Relaxed structures from a DFT study of the aqueous cleavage of the Si-O bond of SiF2-O in the ring SiF2O(SiH2O)3 (a cluster model of SiO2) by HF; 3 further explicit waters

They can include metastable forms and fragments. Learned potentials proposed many of the starting structures.

The products' complex (3 F, 13 H, 7 O and 4 Si atoms, singlet), relaxed in B3LYP-D4 in a continuum of water:
27
pbc="F F F"
F 0.543 -0.699 -3.527
Si 1.03 -0.345 -2.02
F 2.387 -1.298 -2.174
O 0.363 -1.18 -0.79
Si 0.541 -2.269 0.415
O 1.136 -1.52 1.744
Si 2.071 -0.332 2.372
O 1.749 1.089 1.629
Si 0.756 2.366 1.367
O -0.504 1.963 0.386
F 1.935 0.97 -1.72
O -0.415 0.849 -1.982
O -2.729 -0.416 -1.734
O -2.486 0.344 0.967
H -0.796 -2.795 0.747
H 1.471 -3.344 0.011
H 1.753 -0.232 3.811
H 3.494 -0.645 2.137
H 1.525 3.401 0.654
H 0.239 2.835 2.672
H -2.638 -0.032 0.071
H -0.422 1.383 -1.129
H -1.306 0.388 -1.997
H -3.508 -0.071 -2.199
H -2.694 -1.362 -1.955
H -2.25 -0.412 1.526
H -1.244 1.364 0.716
